First-principles data

compound  symmetry  theory  result
tetragonal GaHfTe  P4/nmm  r²SCAN+rVV10  E_form -0.66 eV/atom
cubic AcAuTl  F4̄3m  r2SCAN  mean atomic volume 31.5 Å^3/atom